At the DFT (PBEsol) level, LaZrSi in P4/nmm shows an electronic DOS in a window of about ±0.4 eV centered on the Fermi energy of 1.167 states/eV per atom. According to hybrid DFT (HSE06), the neutral Au vacancy (next to 1 Au, 1 Cu and 6 Sn) in AuCuInSn3 in P3m1 (36-atom host supercell) has an electronic DOS in a window of about ±0.4 eV centered on the Fermi energy of 0.339 states/eV per atom. According to DFT (LDA), a neutral Ru-on-Co antisite (next to 8 Al, 4 Co and 2 Ru) in RuCoAl2 in Pmm2 (24-atom cell) has an electronic DOS in a window of about ±0.4 eV centered on the Fermi energy of 0.638 states/eV per atom. According to hybrid DFT (HSE06), Ba2CuO3 in Immm (remark: doubtful: a missing or small moment may come from starting with too little spin, or none) has an electronic DOS in a window of about ±0.4 eV centered on the Fermi energy of 0.096 states/eV per atom.